Computed values

Within r²SCAN+rVV10, Pd3P2S8 (space group P-3m1) is found to have a stiffness coefficient c11 of 28.5 GPa, a stiffness coefficient c12 of 11.0 GPa, a stiffness coefficient c13 of 14.8 GPa, a stiffness coefficient c33 of 34.9 GPa, a stiffness coefficient c44 of 15.4 GPa and a stiffness coefficient c14 of 2.1 GPa.
PtRh3Zr4 (space group Pm, #6) was studied in DFT-r2SCAN, where its E_f equals -0.9 eV/atom.
Within r²SCAN+rVV10, Se2SnSr (space group Pmn21, #31) is found to have a principal EFG component Vzz at the Sr site of 2.25 ×10²¹ V/m², an electric field gradient asymmetry η at the strontium nucleus of 0.31, a magnitude of e²qQ/h at the Sr site of 16.6 MHz, a highest pure quadrupole resonance frequency of strontium of 2.74 MHz, a principal EFG component Vzz at the Sn site of 5.87 ×10²¹ V/m² and an electric field gradient asymmetry η at the tin nucleus of 0.39.
CrRh6V (space group P4/mmm, #123) was studied in DFT-r2SCAN, where its Fermi-level DOS projected onto V 3d orbitals (per eV per V atom) equals 1.29, its Fermi-level DOS projected onto Cr 3d orbitals (per eV per Cr atom) equals 1.26 and its Fermi-level DOS projected onto Rh 4d orbitals (per eV per Rh atom) equals 0.77.
Cd2Cl9FeRb3 (space group C2/m, #12) was studied in r²SCAN+U+rVV10, where its average Bader volume per Rb atom equals 28.5 Å³, its average Bader volume per Cd atom equals 15.1 Å³, its average Bader volume per Fe atom equals 10.7 Å³ and its average Bader volume per Cl atom equals 30.2 Å³.
Within DFT-r2SCAN, GePtZn2 (space group P63/mmc, #194) (remark: metallic, and in good metals electrons carry most of the heat) is found to have a bulk-to-shear modulus ratio of 4.62, a longitudinal wave speed cL of 4.01 km/s, a transverse speed of sound of 1.64 km/s, an average acoustic velocity of 1.86 km/s, a θD of 220 K and an amorphous limit of the lattice thermal conductivity of 0.64 W/m-K.
In4MgS7 (space group P-3m1, #164) was studied in r²SCAN+rVV10, where its bulk-to-shear modulus ratio equals 4.79, its longitudinal wave speed cL equals 3.48 km/s, its transverse speed of sound equals 1.41 km/s, its average acoustic velocity equals 1.59 km/s, its θD equals 170 K and its amorphous limit of the lattice thermal conductivity equals 0.45 W/m-K.
CrGa3Ru4 (space group I4/mmm, #139) was studied in DFT-r2SCAN (remark: metallic, and in good metals electrons carry most of the heat), where its bulk-to-shear modulus ratio equals 2.08, its longitudinal wave speed cL equals 5.94 km/s, its transverse speed of sound equals 3.22 km/s, its average acoustic velocity equals 3.59 km/s, its θD equals 450 K and its amorphous limit of the lattice thermal conductivity equals 1.2 W/m-K.